Simulation summary

| Crystal | Space group | System | Method | Remark | EA [eV] | measured |
|---|---|---|---|---|---|---|
| Ge2SSe | P21/m | sheet, 2 layers | optB86b-vdW | - | 3.7 | - |
| Si2CN4 | Aea2 | (100) surface, 13.8 Å film | GGA-PBE | - | 2.8 | - |
| PbSn₂O₃ | P2₁/m | 2D form, 1 monolayer | rev-vdW-DF2 | - | 2.5 | - |
| TiWO₅(100) surface | Pmn2₁ | 9.5 Å thick film | revPBE | - | 5.1 | - |
| ZnTe | F-43m | (110) surface, 12.9 Å film | GGA-PBEsol | - | 3.5 | ZnTe (F-43m): electron affinity 3.5 eV (approximate value) |
| GaSb(001) surface | Pa3̄ | 3.8 Å thick film | GGA-PBE | - | 3.9 | GaSb (F-43m): electron affinity 4.06 eV (approximate value) |
| MoSeTe | P3̄m1 | 2D form, 2 monolayers | DFT-LDA | - | 4.6 | - |
| alpha-cristobalite GeO2 | P41212 | (001) surface, 9.0 Å film | GGA-PBE | - | 5.8 | - |
| α-MgH₂(001) surface | - | 12.0 Å thick film | r2SCAN meta-GGA | - | 1.7 | - |
| beta-NaS(112̄0) surface | P6₃/mmc | 4.5 Å thick film | GGA-PBE | - | 2.1 | - |
| ScZnAlO4 | R3m | (11-20) surface, 8.0 Å film | HSEsol | - | 2.2 | - |
| AuTeI(001) surface | P2₁/c | 14.3 Å thick film | r2SCAN meta-GGA | - | 5.0 | - |
| zircon-type ScPO₄(110) surface | - | 7.0 Å thick film | GGA-PBEsol | - | 3.6 | - |
| KAlTi₂O₆(110) surface | Amm2 | 6.4 Å thick film | GGA-PBEsol | - | 3.4 | - |
| perovskite BaZrS₃(001) surface | - | 10.4 Å thick film | GGA-PBEsol | - | 4.9 | - |
| ZnS | - | film with its surfaces parallel to the (110) planes, thickness ≈ 10 Å | GGA-PBE | - | 3.4 | - |
| HfFeSe(110) surface | F4̄3m | 4.1 Å thick film | GGA-PBEsol | doubtful | 3.6 | - |
| CdHgSSe | R3m | (11-20) surface, 6.4 Å film | GGA-PBE | - | 4.3 | - |
| h-MgO | P63/mmc | (10-10) surface, 18.1 Å film | HSE06@PBE | - | 1.8 | MgO (Fm-3m): electron affinity 1.2 eV |
| wurtzite GaAs | P63mc | (10-10) surface, 13.9 Å film | GGA-PBE | - | 3.8 | GaAs (cubic, F-43m): electron affinity 4.07 eV |
| ZrS₂ | - | neutral Zr monovacancy (V_Zr) in a sheet, 36-site supercell | PBE0@PBE | doubtful | 4.3 | - |
| PdPt₂SeS₅ | - | 2D form | r2SCAN meta-GGA | doubtful | 5.0 | - |
| Sc₄InN₅(001) surface | I4/m | 4.5 Å thick film | rev-vdW-DF2 | - | 2.6 | - |
| CsLiTeO₄(100) surface | I4̄ | 9.1 Å thick film | GGA-PBE | - | 4.1 | - |